{"compound": "underdense amorphous InGaZnO4 of density 5.24 g/cm³", "system": "O atom (neighbours Ga at 1.85 Å (which has 4 O), Zn at 1.93 Å (4 O), In at 2.17 Å (6 O); 3.27 Å from the defect) at an O vacancy (charge 0; the missing O was bonded to 1 Ga and 2 Zn; nearest metals Ga at 1.6 Å, Zn at 1.7 Å, Zn at 2.1 Å, Zn at 2.9 Å and Ga at 3.0 Å)", "method": "r2SCAN with half a core hole", "remark": "such values missed their lab check; a learned potential made the glass; includes a lasting rearrangement of the glass", "O K-edge NEXAFS onset shift referenced to the same atom without the defect [eV]": 0.47, "shift in the center of gravity of the O K-edge absorption relative to the same atom without the defect [eV]": 0.09}